DFT results

## perovskite KNiF3 in Pm-3m, +1.5% biaxial strain in the (001) plane, other dimensions held
r²SCAN results
mean distance to the closest neighbouring atom: 2.179 Å
shortest K–X distance (X in the first shell): 2.845 Å
distance from K to its farthest first-shell neighbor: 2.866 Å

## BiAlB2O6 in C2, +3.38% shear strain between [100] and [010]
GGA-PBEsol results
mean distance to the closest neighbouring atom: 1.481 Å
shortest B–X distance (X in the first shell): 1.344 Å
distance from B to its farthest first-shell neighbor: 1.409 Å

## KNbN2 in Fd-3m, on the lattice of KVN2
HSE results
mean distance to the closest neighbouring atom: 2.175 Å
average of the 4 shortest interatomic distances from the Nb site: 1.770 Å

## Mn2Co3Si in Cmmm, +3% biaxial strain in the (001) plane, other dimensions held
GGA-PBEsol results
mean distance to the closest neighbouring atom: 2.433 Å
shortest Mn–X distance (X in the first shell): 2.455 Å
distance from Mn to its farthest first-shell neighbor: 2.882 Å

## Ti₂ZrC in P6₃/mmc, lattice fixed to that of Ti₂AlC
GGA-PBEsol results
mean distance to the closest neighbouring atom: 2.282 Å
average of the 12 shortest interatomic distances from the Zr site: 2.959 Å

## CaPtSn in P2₁3, lattice fixed to that of SrPtSn
r²SCAN results
mean distance to the closest neighbouring atom: 2.760 Å
average of the 4 shortest interatomic distances from the Ca site: 3.170 Å

## Ni₇Co in R3̄m, lattice fixed to that of Mn₇Co
r²SCAN results
remark: doubtful: a control may not isolate what it is meant to, or may not be quite as described
mean distance to the closest neighbouring atom: 2.533 Å
average of the 8 shortest interatomic distances from the Ni site: 2.546 Å

## Ce2PdIn8 in P4/mmm, +3% uniaxial strain along [100], other dimensions held
GGA-PBEsol results
mean distance to the closest neighbouring atom: 3.032 Å
shortest In–X distance (X in the first shell): 2.769 Å
distance from In to its farthest first-shell neighbor: 3.340 Å

## CdGa₂SiO₆ in P6̄m2, lattice fixed to that of ZnGa₂SiO₆
r2SCAN+D3(BJ) results
mean distance to the closest neighbouring atom: 1.812 Å
average of the 3 shortest interatomic distances from the Cd site: 1.805 Å

## TiCo₂Al₂ in R3m, under uniaxial strain of -3% in the [0001] direction, other dimensions fixed
GGA-PBEsol results
mean distance to the closest neighbouring atom: 2.422 Å
shortest Co–X distance (X in the first shell): 2.418 Å
distance from Co to its farthest first-shell neighbor: 2.740 Å

## NbSnSe4 in C2/m, on the lattice of NbSnS4
r2SCAN+D3(BJ) results
mean distance to the closest neighbouring atom: 2.586 Å
average of the 3 shortest interatomic distances from the Se site: 2.624 Å

## PdPt₄ in C2/m, under uniaxial strain of +1% in the [010] direction, other dimensions fixed
r²SCAN results
mean distance to the closest neighbouring atom: 2.766 Å
shortest Pd–X distance (X in the first shell): 2.771 Å
distance from Pd to its farthest first-shell neighbor: 2.808 Å

## YCu₄Al₂ in I4/mmm, -3.6% biaxial strain parallel to (001), zero out-of-plane strain
r²SCAN results
mean distance to the closest neighbouring atom: 2.452 Å
shortest Cu–X distance (X in the first shell): 2.346 Å
distance from Cu to its farthest first-shell neighbor: 3.045 Å

## Hf₃Ga₂ in P4/mbm, +3% biaxial strain parallel to (001), zero out-of-plane strain
r²SCAN results
mean distance to the closest neighbouring atom: 2.748 Å
shortest Ga–X distance (X in the first shell): 2.606 Å
distance from Ga to its farthest first-shell neighbor: 2.947 Å

## Hf₂PtS₂Se₄ in Cm, under uniaxial strain of +2% in the [001] direction, other dimensions fixed
r2SCAN+D3(BJ) results
mean distance to the closest neighbouring atom: 2.516 Å
shortest Se–X distance (X in the first shell): 2.517 Å
distance from Se to its farthest first-shell neighbor: 2.719 Å

## CoCu₄In in F4̄3m, +1.6% biaxial strain parallel to (001), zero out-of-plane strain
r²SCAN results
remark: doubtful: the cells may be in different spin or electronic states, so their differences needn't come from the stated change
mean distance to the closest neighbouring atom: 2.551 Å
shortest In–X distance (X in the first shell): 2.840 Å
distance from In to its farthest first-shell neighbor: 2.979 Å

## HfTa₄C₃N in Cm, under uniaxial strain of +1% in the [100] direction, other dimensions fixed
r²SCAN results
mean distance to the closest neighbouring atom: 2.157 Å
shortest Ta–X distance (X in the first shell): 2.124 Å
distance from Ta to its farthest first-shell neighbor: 2.280 Å

## TaVO₅ in Pmc2₁, +4.5% biaxial strain parallel to (001), zero out-of-plane strain
GGA-PBEsol results
mean distance to the closest neighbouring atom: 1.780 Å
shortest Ta–X distance (X in the first shell): 1.827 Å
distance from Ta to its farthest first-shell neighbor: 2.054 Å

## TiNi₃Au₂ in Cmmm, lattice fixed to that of TiPd₃Au₂
r²SCAN results
mean distance to the closest neighbouring atom: 2.669 Å
average of the 12 shortest interatomic distances from the Ni site: 2.818 Å

## RuRh₄Ni₅ in P3m1, +2.25% biaxial strain parallel to (0001), zero out-of-plane strain
r²SCAN results
mean distance to the closest neighbouring atom: 2.553 Å
shortest Ru–X distance (X in the first shell): 2.533 Å
distance from Ru to its farthest first-shell neighbor: 2.694 Å

## delafossite copper indium oxide, applied [0001]–[112̄0] shear of +3.38%
HSE results
mean distance to the closest neighbouring atom: 1.924 Å
shortest O–X distance (X in the first shell): 1.839 Å
distance from O to its farthest first-shell neighbor: 1.839 Å

## La₄Co₃Zn in Pmm2, lattice fixed to that of La₄Pt₃Zn
GGA-PBEsol results
mean distance to the closest neighbouring atom: 2.612 Å
average of the 9 shortest interatomic distances from the Co site: 2.935 Å

## MgMnZn2N in P4/mmm, on the lattice of MgMnNi2N
GGA-PBEsol results
mean distance to the closest neighbouring atom: 2.039 Å
average of the 2 shortest interatomic distances from the Zn site: 1.922 Å

## Hf₃PtSe₈ in P3̄m1, -4.5% biaxial strain parallel to (0001), zero out-of-plane strain
r2SCAN+D3(BJ) results
mean distance to the closest neighbouring atom: 2.586 Å
shortest Hf–X distance (X in the first shell): 2.621 Å
distance from Hf to its farthest first-shell neighbor: 2.622 Å